{"formula": "AlN", "sg": "P63mc", "case": "wurtzite structure, in compression along [10-10], other stresses relaxed", "xc": "HSE06 on r2SCAN geometries", "remark": "on a coarse k-mesh that may miss the band edges", "bandgap at the r2SCAN peak stress [eV]": 5.13}
{"formula": "Σ13 (510)[001] symmetric tilt grain boundary in diamond-cubic C", "xc": "r²SCAN", "remark": "from thin grains and few k-points, so it can be tenths of an eV off; a lower structure may exist", "calculated forbidden gap [eV]": 4.01}
{"formula": "[1-10] asymmetric tilt Σ3 (771)/(113) GB of Ge (diamond structure)", "xc": "HSE", "remark": "from thin grains and few k-points, so it can be tenths of an eV off; a lower structure may exist", "calculated forbidden gap [eV]": 0.32, "highest occupied level vs. bulk VBM [eV]": 0.04, "lowest unoccupied state energy referenced to the bulk conduction-band minimum [eV]": -0.33}
{"formula": "gallium mononitride", "sg": "#186", "case": "wurtzite phase, tensile loading along [2-1-10] at a fixed pressure of −2 GPa, remaining stresses relaxed, stress and strain measured from the hydrostatically loaded crystal", "xc": "HSE06 on r2SCAN geometries", "remark": "on a coarse k-mesh that may miss the band edges", "bandgap at the r2SCAN peak stress [eV]": 1.64}
{"formula": "Σ3 (111)[1-10] symmetric tilt grain boundary in diamond-cubic Si", "xc": "HSE", "remark": "from thin grains and few k-points, so it can be tenths of an eV off", "calculated forbidden gap [eV]": 1.17, "highest occupied level vs. bulk VBM [eV]": 0.04, "lowest unoccupied state energy referenced to the bulk conduction-band minimum [eV]": 0.09}
{"formula": "indium monophosphide", "sg": "#216", "case": "under [100] uniaxial tensile stress", "xc": "HSE06 on r2SCAN geometries", "remark": "on a coarse k-mesh that may miss the band edges", "bandgap at the r2SCAN peak stress [eV]": 0.00}
{"formula": "GaAs", "sg": "F-43m", "case": "ordered alloy with B on 1 of 8 Ga sites, neutral Ga7BAs8 cell of symmetry F-43m, in tension along [111], other stresses relaxed", "xc": "HSE06 on r2SCAN geometries", "remark": "on a coarse k-mesh that may miss the band edges", "HOMO–LUMO gap at the maximum r2SCAN stress (zero if the dopant introduces carriers) [eV]": 0.47}
{"formula": "Σ5 (210)[001] symmetric tilt grain boundary in rutile TiO2", "xc": "HSE", "remark": "from thin grains and few k-points, so it can be tenths of an eV off; may depend on the cell's size; a lower structure may exist", "calculated forbidden gap [eV]": 3.49, "highest occupied level vs. bulk VBM [eV]": -0.11, "lowest unoccupied state energy referenced to the bulk conduction-band minimum [eV]": 0.00}
{"formula": "lithium metatantalate", "sg": "#161", "case": "LiNbO3-type, (0001)[1-100] shear, other stress components relaxed", "xc": "r²SCAN", "remark": "on a k-mesh that may miss the band edges", "calculated energy gap E_g at a shearing strain of 14% [eV]": 4.33, "calculated energy gap E_g at a shearing strain of 15.8% [eV]": 4.33, "calculated energy gap E_g at a shearing strain of 17.5% [eV]": 4.32}
{"formula": "magnesium monoxide", "sg": "#225", "case": "cleavage along the (210) plane, cleaved between atomic layers 0.94 Å apart, each surface terminated by both Mg and O", "xc": "r²SCAN", "remark": "on a k-mesh that may miss the band edges", "calculated E_g in the large-separation limit of rigid cleavage [eV]": 3.24}
{"formula": "free-standing monolayer 1T-ZrSe2", "xc": "rev-vdW-DF2", "calculated E_gap [eV]": 0.46}
{"formula": "hafnium dioxide", "sg": "#14", "case": "shear along [-100] on (011) with the remaining stresses relaxed, baddeleyite cell with a < b < c and β = 100°", "xc": "HSE06 on r2SCAN geometries", "remark": "on a coarse k-mesh that may miss the band edges", "bandgap at the r2SCAN peak stress [eV]": 5.45}